Calculated properties

crystal	symmetry	theory	result
NbVPd$_{6}$	P4/mmm	r2SCAN meta-GGA	field gradient Vzz (Nb) -2.48 ×10²¹ V/m²; field gradient's asymmetry (Nb) 0.00; quadrupole coupling size (Nb) 19.2 MHz; highest NQR line (Nb) 3.20 MHz; field gradient Vzz (V) 2.23 ×10²¹ V/m²; field gradient's asymmetry (V) 0.00
V$_{3}$B$_{2}$	P4/mbm	r2SCAN meta-GGA	field gradient Vzz (B) 0.25 ×10²¹ V/m²; field gradient's asymmetry (B) 0.48; quadrupole coupling size (B) 0.242 MHz; highest NQR line (B) 0.126 MHz
C$_{17}$H$_{15}$NO$_{4}$S	P$\bar{1}$	r2SCAN+rVV10	field gradient Vzz (N) -6.34 ×10²¹ V/m²; field gradient's asymmetry (N) 0.87; quadrupole coupling size (N) 3.13 MHz; highest NQR line (N) 3.03 MHz; field gradient Vzz (S) 8.67 ×10²¹ V/m²; field gradient's asymmetry (S) 0.27
TiFeAs	P4/nmm	r2SCAN meta-GGA	field gradient Vzz (As) 3.60 ×10²¹ V/m²; field gradient's asymmetry (As) 0.00; quadrupole coupling size (As) 27.1 MHz; highest NQR line (As) 13.5 MHz
C$_{16}$H$_{15}$NOS	P1	r2SCAN+rVV10	field gradient Vzz (O) -16.9 ×10²¹ V/m²; field gradient's asymmetry (O) 0.16; quadrupole coupling size (O) 10.4 MHz; highest NQR line (O) 3.12 MHz; field gradient Vzz (N) -11.3 ×10²¹ V/m²; field gradient's asymmetry (N) 0.01
ScMgInSn	Pmmm	r2SCAN meta-GGA	field gradient Vzz (Sn) 15.4 ×10²¹ V/m²; field gradient's asymmetry (Sn) 0.79
Rb$_{2}$NaU$_{2}$O$_{7}$	Cmcm	r2SCAN+U	field gradient Vzz (Na) -0.056 ×10²¹ V/m²; field gradient's asymmetry (Na) 0.49; quadrupole coupling size (Na) 0.142 MHz; highest NQR line (Na) 0.074 MHz
BaMg$_{2}$Zn$_{2}$Sn$_{2}$	R$\bar{3}$m	r2SCAN meta-GGA	field gradient Vzz (Ba) -1.22 ×10²¹ V/m²; field gradient's asymmetry (Ba) 0.00; quadrupole coupling size (Ba) 6.93 MHz; highest NQR line (Ba) 3.47 MHz; field gradient Vzz (Mg) 0.12 ×10²¹ V/m²; field gradient's asymmetry (Mg) 0.00
LaTeCl	P4/nmm	r2SCAN+rVV10	field gradient Vzz (Cl) 4.46 ×10²¹ V/m²; field gradient's asymmetry (Cl) 0.00; quadrupole coupling size (Cl) 8.81 MHz; highest NQR line (Cl) 4.40 MHz
Nb$_{3}$ZnC	Cmcm	r2SCAN meta-GGA	field gradient Vzz (Zn) -3.80 ×10²¹ V/m²; field gradient's asymmetry (Zn) 0.72; quadrupole coupling size (Zn) 11.2 MHz; highest NQR line (Zn) 3.10 MHz; field gradient Vzz (C) -0.34 ×10²¹ V/m²; field gradient's asymmetry (C) 0.08
Rb3Ac2ScS6	C2/m	r2SCAN+rVV10	field gradient Vzz (Sc) 0.19 ×10²¹ V/m²; field gradient's asymmetry (Sc) 0.03; quadrupole coupling size (Sc) 1.01 MHz; highest NQR line (Sc) 0.217 MHz; field gradient Vzz (Ac) 19.2 ×10²¹ V/m²; field gradient's asymmetry (Ac) 0.01
MgRh$_{5}$Ga$_{4}$	P4/mmm	r2SCAN meta-GGA	field gradient Vzz (Mg) 0.45 ×10²¹ V/m²; field gradient's asymmetry (Mg) 0.00; quadrupole coupling size (Mg) 2.16 MHz; highest NQR line (Mg) 0.649 MHz
TiMn$_{2}$Pt$_{3}$	Cmmm	r2SCAN meta-GGA	field gradient Vzz (Ti) 0.25 ×10²¹ V/m²; field gradient's asymmetry (Ti) 0.16; quadrupole coupling size (Ti) 1.51 MHz; highest NQR line (Ti) 0.322 MHz
Ag2CuNiF6	P21/c	r2SCAN+U	field gradient Vzz (Ni) -2.85 ×10²¹ V/m²; field gradient's asymmetry (Ni) 0.05; quadrupole coupling size (Ni) 11.2 MHz; highest NQR line (Ni) 5.58 MHz
ScPd$_{7}$P$_{2}$	I4/mmm	r2SCAN meta-GGA	field gradient Vzz (Sc) -0.12 ×10²¹ V/m²; field gradient's asymmetry (Sc) 0.00; quadrupole coupling size (Sc) 0.663 MHz; highest NQR line (Sc) 0.142 MHz; field gradient Vzz (P) 1.00 ×10²¹ V/m²; field gradient's asymmetry (P) 0.00
Zr$_{6}$MoZn	I4/mmm	r2SCAN meta-GGA	field gradient Vzz (Mo) -4.14 ×10²¹ V/m²; field gradient's asymmetry (Mo) 0.00; quadrupole coupling size (Mo) 2.20 MHz; highest NQR line (Mo) 0.661 MHz; field gradient Vzz (Zn) -0.02 ×10²¹ V/m²
CsRb$_{2}$PdCl$_{5}$	P4/mbm	r2SCAN+rVV10	field gradient Vzz (Cs) -3.50 ×10²¹ V/m²; field gradient's asymmetry (Cs) 0.00; quadrupole coupling size (Cs) 0.291 MHz; highest NQR line (Cs) 0.062 MHz; field gradient Vzz (Rb) -4.58 ×10²¹ V/m²; field gradient's asymmetry (Rb) 0.00
SrRhH$_{5}$	Pbcm	r2SCAN meta-GGA	field gradient Vzz (Sr) -0.59 ×10²¹ V/m²; field gradient's asymmetry (Sr) 0.48; quadrupole coupling size (Sr) 4.38 MHz; highest NQR line (Sr) 0.716 MHz; field gradient Vzz (Rh) -10.1 ×10²¹ V/m²; field gradient's asymmetry (Rh) 0.10
Sc$_{4}$AuSnN$_{2}$	P$\bar{6}$m2	r2SCAN meta-GGA	field gradient Vzz (Sn) -36.4 ×10²¹ V/m²; field gradient's asymmetry (Sn) 0.00; field gradient Vzz (N) 0.08 ×10²¹ V/m²; field gradient's asymmetry (N) 0.00; quadrupole coupling size (N) 0.041 MHz; highest NQR line (N) 0.030 MHz
ZnInGa$_{2}$	P2$_{1}$/m	r2SCAN meta-GGA	field gradient Vzz (Zn) -1.05 ×10²¹ V/m²; field gradient's asymmetry (Zn) 0.63; quadrupole coupling size (Zn) 3.09 MHz; highest NQR line (Zn) 0.870 MHz; field gradient Vzz (In) -7.04 ×10²¹ V/m²; field gradient's asymmetry (In) 0.82
FrTaF$_{6}$	R$\bar{3}$	r2SCAN meta-GGA	field gradient Vzz (F) 3.85 ×10²¹ V/m²; field gradient's asymmetry (F) 0.20
SbBO$_{3}$	C2/c	r2SCAN+rVV10	field gradient Vzz (Sb) -35.7 ×10²¹ V/m²; field gradient's asymmetry (Sb) 0.21; quadrupole coupling size (Sb) 469 MHz; highest NQR line (Sb) 139 MHz; field gradient Vzz (B) 2.71 ×10²¹ V/m²; field gradient's asymmetry (B) 0.21
CoTiF$_{6}$	C2/m	r2SCAN+U	field gradient Vzz (Co) 9.00 ×10²¹ V/m²; field gradient's asymmetry (Co) 0.06; quadrupole coupling size (Co) 91.4 MHz; highest NQR line (Co) 19.6 MHz; field gradient Vzz (Ti) 0.174 ×10²¹ V/m²; field gradient's asymmetry (Ti) 0.77
Ta$_{2}$V$_{3}$Ru	R$\bar{3}$m	r2SCAN meta-GGA	field gradient Vzz (Ta) -6.21 ×10²¹ V/m²; field gradient's asymmetry (Ta) 0.00; quadrupole coupling size (Ta) 476 MHz; highest NQR line (Ta) 102 MHz; field gradient Vzz (V) 1.20 ×10²¹ V/m²; field gradient's asymmetry (V) 0.70